InGaZnO4 in the amorphous phase, O atom (bonded to 2 In and 2 Ga; 3.74 Å from the defect) at interstitial H (charge +1; as a hydroxyl; nearest metals Zn at 2.2 Å, Zn at 2.4 Å, Zn at 2.7 Å, In at 2.7 Å and In at 2.9 Å) / DFT-r2SCAN (remark: not checked against measurements; a learned potential made the glass; without the cell's charged background, about 0.2 eV higher per unit of positive charge; with the core hole its sign may differ) / O 1s XPS binding energy shift (initial-state approximation) referenced to the mean of all O sites in the defect-free film: 0.43 eV / O 1s binding energy shift without final-state effects, relative to the same atom in the absence of the defect: 0.53 eV
amorphous 5:1:3 indium-gallium-zinc oxide, O atom (bonded to 2 In and 1 Zn at 1.91 to 2.13 Å), defect-free, melt-quenched sample 3 / r2SCAN with semicore states (remark: such values missed their lab check; a learned potential made the glass) / ¹⁷O C_Q: 3.33 MHz
the reaction SiH3Cl* → SiH3* + Cl* on Si-terminated tetragonal MoSi2(112) precovered with 16.9 Si per nm², 1.24 nm² cell / harmonic transition-state theory on RPBE//rev-vdW-DF2 (remark: the surface itself rearranges; the layer rearranges into a lower form than its reference; the layer has a lower arrangement that the search missed; counts from the reactant's rearranged layer; the reactant is unbound in this method, so this means little) / log10 of the forward rate constant in s⁻¹ at 200 °C: 3.9 / log10 of the forward rate constant in s⁻¹ at 300 °C: 5.3 / log10 of the forward rate constant in s⁻¹ at 400 °C: 6.2
single gas-phase pair of neutral Mo and Hf atoms, lowest state found, E(AB) − E(A) − E(B) / scalar-relativistic PBE0 (remark: not checked against measurements; lacks spin-orbit coupling, which matters here) / two-body interaction energy at 1.8 Å separation: 0.437 eV / two-body interaction energy at 2 Å separation: -1.982 eV / two-body interaction energy at 2.2 Å separation: -2.251 eV
substitutional nitrogen impurity (N_O) in an amorphous oxide of Ga and Zn in the atomic ratio 2:1, site: O, original bonds: O–Ga 1.81 Å, O–Ga 1.88 Å, O–Zn 1.99 Å / HISS (remark: a learned potential made the glass; not checked against measurements, and a related check on crystals missed; a single hole may be bound too weakly; one site in one model) / charge-state transition level (+/0) under the CBM: 2.40 eV / charge-state transition level (0/-) under the CBM: 1.19 eV / charge-state transition level (+/0) referenced to the VBM: 1.87 eV / charge-state transition level (0/-) referenced to the VBM: 3.07 eV
4H-silicon carbide, O_i / DFT-HSE06 / minimum O–C interatomic distance in charge state 0: 1.41 Å / minimum O–Si interatomic distance in charge state -2: 1.77 Å
Σ43 (761)[-111] symmetric tilt grain boundary in fcc Cu / DFT-PBEsol (remark: the same calculation in r2SCAN missed its lab check) / GB energy: 0.756 J/m2
gas-phase reaction Hf(CH3O)(MeCp)2(CH3) + Si(OH)(NH2)3 → Hf(OSi(NH2)3)(MeCp)2(CH3) + CH3OH, second reactant: a molecular model of a silanol on nitride; surface modeled: silicon nitride / ωB97X-D3(BJ) / d(Hf–O) of the new bond in the first product: 1.96 Å / MBO of the newly formed Hf–O bond in product 1: 0.97 / partial atomic charge (Hirshfeld) on Hf in product 1: 0.58 e / r_H–O (new bond in product 2): 0.96 Å / Mayer bond order (MBO) of the newly formed H–O bond in the second product: 0.98
zinc-blende SiGe (F-43m), Tc on Si's site, an ordered alloy, net spin 2 μB at charge +1 and 1 μB at charge 0 / DD-r2SCAN + one-dimensional multiphonon theory with HSE06 coupling (remark: other routes probably dominate; such values missed their lab check badly, and real capture can be far faster) / direct multiphonon hole capture cross-section at 300 K, charge state 0: 1.1e-19 cm²
aqueous cleavage of the Si-O bond of Si(OCH3)2(CH2OC(O)(CH2CH2CH3))-OCH3 by OH⁻, associative attack at 1 molar etchant, with 3 more water molecules included explicitly / ωB97M-V/SMD//B3LYP-D4 (remark: this method missed its lab check; the change with temperature is unreliable) / maximum Gibbs energy rise from the reactants or any minimum to a later transition state at 80 °C: 71.3 kJ/mol / log10 of the pseudo-first-order Eyring rate constant per bond in s⁻¹ at 80 °C and 1 mol/L etchant: 2.3
TiN(111), with a full layer of O in the places of the next N, and H on one O in three, tricarbonyl(trimethylenemethane)ruthenium adsorbed on a full inhibitor layer of trimethoxy(propyl)silane (bound by Si(nPr)(OMe)3 + H* → SiC5H13O2* + CH4O; 1.8 per nm²), 1.62 nm² cell / r2SCAN+rVV10 (remark: not checked against measurements) / E_ads of the molecule (negative = bound): -0.64 eV
layered hexagonal (held flat) Al0.67Sc0.33N with B on 8.33% of the cation sites, stress-free, one quasi-random Al28Sc16B4N48 cell / DFT (LDA) (remark: not checked against measurements) / ΔE relative to wurtzite: 101.8 meV per formula unit